[DD-PBE0] F_O in amorphous Ga-Zn oxide (Ga:Zn = 1:2), EF = CBM, chemical-potential references ½F2, ½O2 (remark: a learned potential made the glass; not checked against measurements; some of its traps are shallow in r2SCAN, and may ionise in a larger cell): SD of E_form over sites (charge state -1) = 0.47 eV
[DD-PBE0] H-occupied O vacancy in amorphous In-Al oxide with In:Al = 2:1, EF = CBM, chemical-potential references ½O2, ½H2 (remark: a learned potential made the glass; not checked against measurements): SD of E_form over sites (charge state +1) = 0.19 eV